Formula  Space group  Case  Theory  Remark  Result
GeCu2O4  Fddd  P substituting for Ge, 1 in 4  BEEF-vdW  not the ground state  density of states within about 0.4 eV of the Fermi level 0.226 states/eV per atom; spin polarisation near the Fermi level -55.67 %; net spin moment of the cell 6.986 μB; largest spin moment on one atom 0.557 μB
SrPd3P  C2/m  neutral P interstitial, 30-atom cell  HSEsol  -  density of states within about 0.4 eV of the Fermi level 0.255 states/eV per atom
AlB2-type TaB2  -  Ag_{Ta} defect, 1 out of 24  r2SCAN  -  density of states within about 0.4 eV of the Fermi level 0.296 states/eV per atom
Sc4AsS3  I4/mmm  -  r2SCAN+rVV10  -  density of states within about 0.4 eV of the Fermi level 0.464 states/eV per atom
intermetallic MgTiPdIn  P4mm  -  optB88-vdW  -  density of states within about 0.4 eV of the Fermi level 0.819 states/eV per atom
ZrNbSi2As2  P4mm  W_{Zr} defect, 1 out of 4  HSE06  -  density of states within about 0.4 eV of the Fermi level 0.218 states/eV per atom
alpha-SnO  -  Tl_{Sn} defect, 12.5% Tl-doped  HSE06  -  density of states within about 0.4 eV of the Fermi level 0.087 states/eV per atom
Ge3BiGaTe6  Cm  neutral V_{Ge} defect (site 2 of 3), 33 atoms per supercell  LDA  -  density of states within about 0.4 eV of the Fermi level 0.390 states/eV per atom
MoSi2C3  P63mc  neutral C_{Si} defect (site 1 of 2), 48 atoms per supercell  PBEsol  -  density of states within about 0.4 eV of the Fermi level 0.311 states/eV per atom
La3GeSe2  C2/m  Sb_{Ge} defect, 1 out of 5  HSE12s  -  density of states within about 0.4 eV of the Fermi level 0.311 states/eV per atom
intermetallic Ca2Pt3Cu  R-3m  neutral Pt_{Ca} defect, 24 atoms per supercell  r2SCAN  -  density of states within about 0.4 eV of the Fermi level 0.418 states/eV per atom
Co5Si3  Cmmm  -  LDA  -  density of states within about 0.4 eV of the Fermi level 0.662 states/eV per atom; largest spin moment on one atom 0.000 μB
A15 V3Ir  -  Sb_{Ir} defect, 1 out of 8  optB88-vdW  -  density of states within about 0.4 eV of the Fermi level 0.904 states/eV per atom
intermetallic V3Rh5  Amm2  -  r2SCAN+rVV10  -  density of states within about 0.4 eV of the Fermi level 0.952 states/eV per atom
intermetallic WIr2Co  Amm2  Mn_{Ir} defect (site 3 of 3), 1 out of 16  PBEsol  -  density of states within about 0.4 eV of the Fermi level 0.685 states/eV per atom; spin polarisation near the Fermi level 1.02 %; largest spin moment on one atom 0.393 μB
intermetallic YSc3Cu4  P4/mmm  neutral V_{Sc} defect (site 3 of 3), 32 atoms per supercell  r2SCAN+SOC  -  density of states within about 0.4 eV of the Fermi level 0.753 states/eV per atom
lanthanum iridium zinc boride (LaIr2Zn2B)  P4/mmm  -  PBEsol  -  density of states within about 0.4 eV of the Fermi level 0.300 states/eV per atom
intermetallic Zr2Ta3Ir  P63/mmc  -  OFR2  -  density of states within about 0.4 eV of the Fermi level 0.732 states/eV per atom
hafnium germanide (HfGe)  Fm-3m  neutral V_{Hf} defect, 32 atoms per supercell  PBEsol  -  density of states within about 0.4 eV of the Fermi level 0.324 states/eV per atom
intermetallic Ta7Mo  R-3m  -  r2SCAN  -  density of states within about 0.4 eV of the Fermi level 1.071 states/eV per atom
intermetallic La2Ru3CoGa4  P-4m2  -  HSEsol  -  density of states within about 0.4 eV of the Fermi level 0.419 states/eV per atom
intermetallic Co5Ga3  Cmmm  neutral V_{Co} defect (site 2 of 3), 32 atoms per supercell  PBEsol  -  density of states within about 0.4 eV of the Fermi level 0.992 states/eV per atom; spin polarisation near the Fermi level -43.17 %; net spin moment of the cell 15.41 μB; largest spin moment on one atom 1.700 μB
Ta2WCN2  P3m1  neutral Ta_{W} defect, 24 atoms per supercell  r2SCAN  -  density of states within about 0.4 eV of the Fermi level 0.200 states/eV per atom
cubic perovskite BaMoO3  -  Sc_{Ba} defect, 25% Sc-doped  r2SCAN+SOC  doubtful: the cell's symmetry or starting geometry may have kept it from a lower structure  density of states within about 0.4 eV of the Fermi level 0.588 states/eV per atom
rock-salt LaSb  -  neutral H_{i} defect, 32 atoms per supercell  optB88-vdW  -  density of states within about 0.4 eV of the Fermi level 0.319 states/eV per atom
strontium zinc indium germanide (Sr2Zn4In3Ge)  C222  -  r2SCAN+SOC  -  density of states within about 0.4 eV of the Fermi level 0.340 states/eV per atom
Sr3MgAl8  R3m  -  OFR2  -  density of states within about 0.4 eV of the Fermi level 0.541 states/eV per atom
A15 Cr3Ge  -  Ga_{Ge} defect, 12.5% Ga-doped  LAK  -  density of states within about 0.4 eV of the Fermi level 0.737 states/eV per atom
4H-Ag  P63/mmc  Fe substituting for Ag (site 1 of 2), 1 in 36  PBEsol  -  density of states within about 0.4 eV of the Fermi level 0.345 states/eV per atom; spin polarisation near the Fermi level -21.08 %; largest spin moment on one atom 3.003 μB
intermetallic Fe6IrGa  R-3m  neutral V_{Fe} defect (next to 4 Fe, 3 Ga and 1 Ir), 32 atoms per supercell  r2SCAN+rVV10  -  density of states within about 0.4 eV of the Fermi level 0.487 states/eV per atom; spin polarisation near the Fermi level -24.22 %; net spin moment of the cell 66.04 μB; largest spin moment on one atom 3.011 μB
Nb4AlC2P  P-6m2  Ge substituting for Al, 1 in 4  r2SCAN  -  density of states within about 0.4 eV of the Fermi level 0.376 states/eV per atom
La4SbSe2S  Imma  -  HISS  -  density of states within about 0.4 eV of the Fermi level 0.383 states/eV per atom